Computed values

zinc-blende ZnSe (F$\bar{4}$3m, #216), uniaxially strained by -2.4% along [001] by GGA-PBEsol → energy difference ΔE with respect to the unstrained lattice 2.088 meV atom⁻¹, σ$_{uniaxial}$ (tensile > 0) -1.122 GPa
zinc-blende AlP, +2.4% strain along [001], no Poisson relaxation by GFN1-xTB (tight binding) → energy difference ΔE with respect to the unstrained lattice 3.835 meV atom⁻¹, σ$_{uniaxial}$ (tensile > 0) 2.353 GPa
rock-salt TiC, +1.6% biaxial strain parallel to (001), zero out-of-plane strain by MEAM (force field) → energy difference ΔE with respect to the unstrained lattice 10.26 meV atom⁻¹, average in-plane stress (σ$_{xx}$ + σ$_{yy}$)/2 (tensile > 0) 9.147 GPa
vacancy-ordered double perovskite Cs$_{2}$SnCl$_{6}$, biaxially strained by +0.5% in the (001) plane by GGA-PBEsol → energy difference ΔE with respect to the unstrained lattice 0.017 meV atom⁻¹, average in-plane stress (σ$_{xx}$ + σ$_{yy}$)/2 (tensile > 0) 0.086 GPa
body-centered cubic Li, biaxially strained by +0.8% in the (001) plane by MEAM (force field) → energy difference ΔE with respect to the unstrained lattice 0.573 meV atom⁻¹, average in-plane stress (σ$_{xx}$ + σ$_{yy}$)/2 (tensile > 0) 0.311 GPa
rock-salt HfN (Fm-3m), +1.6% uniaxial strain along [110] by PET-OMat-S (machine-learned potential) → energy difference ΔE with respect to the unstrained lattice 2.806 meV atom⁻¹, σ$_{uniaxial}$ (tensile > 0) 4.795 GPa
antifluorite Rb2S (Fm-3m), +2.25% uniaxial strain along [001] by PW91 → energy difference ΔE with respect to the unstrained lattice 1.835 meV atom⁻¹, σ$_{uniaxial}$ (tensile > 0) 0.663 GPa
rock-salt CaTe (Fm$\bar{3}$m, #225), biaxially strained by -2% in the (111) plane by PBE+rVV10L → energy difference ΔE with respect to the unstrained lattice 5.639 meV atom⁻¹, average in-plane stress (σ$_{xx}$ + σ$_{yy}$)/2 (tensile > 0) -1.439 GPa
cubic perovskite KMgH$_{3}$, uniaxially strained by -0.75% along [111] by PET-MAD-S 1.6 (machine-learned potential) → energy difference ΔE with respect to the unstrained lattice 0.224 meV atom⁻¹, σ$_{uniaxial}$ (tensile > 0) -0.768 GPa
dhcp Ag, biaxially strained by -1.5% in the (0001) plane by GGA-PBEsol (remark: doubtful) → energy difference ΔE with respect to the unstrained lattice 5.716 meV atom⁻¹
zinc-blende AlAs (F-43m), +3% uniaxial strain along [001] by SevenNet-0 (machine-learned potential) → energy difference ΔE with respect to the unstrained lattice 4.344 meV atom⁻¹, σ$_{uniaxial}$ (tensile > 0) 1.980 GPa
MgZnSe$_{2}$ (P3m1, #156), biaxially strained by -1% in the (0001) plane by PET-MAD-S 1.6+D3(BJ) (machine-learned potential) → energy difference ΔE with respect to the unstrained lattice 1.510 meV atom⁻¹, average in-plane stress (σ$_{xx}$ + σ$_{yy}$)/2 (tensile > 0) -1.026 GPa
GaAlP$_{2}$ (P$\bar{4}$m2, #115), biaxially strained by +1% in the (001) plane by GFN1-xTB (tight binding) → energy difference ΔE with respect to the unstrained lattice 1.400 meV atom⁻¹, average in-plane stress (σ$_{xx}$ + σ$_{yy}$)/2 (tensile > 0) 1.009 GPa
α-LiAlO$_{2}$ (R$\bar{3}$m, #166), uniaxially strained by -1.5% along [0001] by rigid-ion Morse (force field) → energy difference ΔE with respect to the unstrained lattice 1.426 meV atom⁻¹, σ$_{uniaxial}$ (tensile > 0) -3.848 GPa
HfPtSi (F$\bar{4}$3m, #216), biaxially strained by -1.5% in the (111) plane by SevenNet-l3i5 (machine-learned potential) → energy difference ΔE with respect to the unstrained lattice 4.541 meV atom⁻¹, average in-plane stress (σ$_{xx}$ + σ$_{yy}$)/2 (tensile > 0) -2.557 GPa
rock-salt PbSe, uniaxially strained by +2.4% along [001] by GFN1-xTB (tight binding) → energy difference ΔE with respect to the unstrained lattice 12.37 meV atom⁻¹, σ$_{uniaxial}$ (tensile > 0) 6.071 GPa
antifluorite Na$_{2}$Te, uniaxially strained by -0.8% along [110] by GGA-PBE → energy difference ΔE with respect to the unstrained lattice 0.207 meV atom⁻¹, σ$_{uniaxial}$ (tensile > 0) -0.246 GPa
InAlPAs (P3m1, #156), biaxially strained by -1.2% in the (0001) plane by GFN1-xTB (tight binding) → energy difference ΔE with respect to the unstrained lattice 2.832 meV atom⁻¹, average in-plane stress (σ$_{xx}$ + σ$_{yy}$)/2 (tensile > 0) -1.619 GPa
AuCu3-type YIn$_{3}$ (Pm$\bar{3}$m, #221), biaxially strained by -1.5% in the (001) plane by PET-OMat-S (machine-learned potential) → energy difference ΔE with respect to the unstrained lattice 2.033 meV atom⁻¹, average in-plane stress (σ$_{xx}$ + σ$_{yy}$)/2 (tensile > 0) -0.956 GPa
AuGa$_{2}$ (Fm$\bar{3}$m, #225), uniaxially strained by +2.4% along [001] by CHGNet 0.3.0 (machine-learned potential) → energy difference ΔE with respect to the unstrained lattice 0.341 meV atom⁻¹, σ$_{uniaxial}$ (tensile > 0) 0.136 GPa
B$_{2}$NP (P$\bar{4}$m2, #115), uniaxially strained by +3% along [001] by r²SCAN → energy difference ΔE with respect to the unstrained lattice 11.36 meV atom⁻¹, σ$_{uniaxial}$ (tensile > 0) 14.30 GPa
CuAu-ordered GaAlAs2 (P-4m2), +2.4% biaxial strain in the (110) plane by PET-MAD-S 1.6 (machine-learned potential) → energy difference ΔE with respect to the unstrained lattice 8.229 meV atom⁻¹, average in-plane stress (σ$_{xx}$ + σ$_{yy}$)/2 (tensile > 0) 2.386 GPa
BeZnSeTe (P3m1, #156), biaxially strained by +0.75% in the (0001) plane by PET-MAD-S 1.6 (machine-learned potential) → energy difference ΔE with respect to the unstrained lattice 1.066 meV atom⁻¹, average in-plane stress (σ$_{xx}$ + σ$_{yy}$)/2 (tensile > 0) 0.976 GPa
Li$_{2}$PdO$_{2}$ (Immm, #71), uniaxially strained by -0.75% along [010] by MACE-MPA-0 (machine-learned potential) → energy difference ΔE with respect to the unstrained lattice 0.220 meV atom⁻¹, σ$_{uniaxial}$ (tensile > 0) -0.868 GPa
NaSbF$_{6}$ (Fm$\bar{3}$m, #225), uniaxially strained by +3% along [111] by PET-OMat-S (machine-learned potential) → energy difference ΔE with respect to the unstrained lattice 0.763 meV atom⁻¹, σ$_{uniaxial}$ (tensile > 0) 0.438 GPa
bct In, +1.5% [001]/[100] shear strain by PET-MAD-S 1.6 (machine-learned potential) → energy difference ΔE with respect to the unstrained lattice 0.051 meV atom⁻¹, shear stress 0.048 GPa
MgZnO$_{2}$ (R3m, #160), biaxially strained by +1.5% in the (0001) plane by rigid-ion Morse (force field) → energy difference ΔE with respect to the unstrained lattice 3.823 meV atom⁻¹, average in-plane stress (σ$_{xx}$ + σ$_{yy}$)/2 (tensile > 0) 3.390 GPa
HfSiC$_{2}$ (P$\bar{4}$m2, #115), biaxially strained by -1% in the (001) plane by r²SCAN → energy difference ΔE with respect to the unstrained lattice 2.439 meV atom⁻¹, average in-plane stress (σ$_{xx}$ + σ$_{yy}$)/2 (tensile > 0) -2.875 GPa
δ-TiH$_{2}$, biaxially strained by +1% in the (001) plane by PET-MAD-S 1.6 (machine-learned potential) → energy difference ΔE with respect to the unstrained lattice 0.385 meV atom⁻¹, average in-plane stress (σ$_{xx}$ + σ$_{yy}$)/2 (tensile > 0) 0.773 GPa
zinc-blende AlSb, biaxially strained by +1.5% in the (110) plane by GGA-PBE → energy difference ΔE with respect to the unstrained lattice 4.303 meV atom⁻¹, average in-plane stress (σ$_{xx}$ + σ$_{yy}$)/2 (tensile > 0) 1.513 GPa
cubic ZnTe, +3% strain along [111], no Poisson relaxation by GGA-PBEsol → energy difference ΔE with respect to the unstrained lattice 5.609 meV atom⁻¹
zinc-blende CdTe, +2.4% strain along [110], no Poisson relaxation by PBE+D4 → energy difference ΔE with respect to the unstrained lattice 3.189 meV atom⁻¹, σ$_{uniaxial}$ (tensile > 0) 1.402 GPa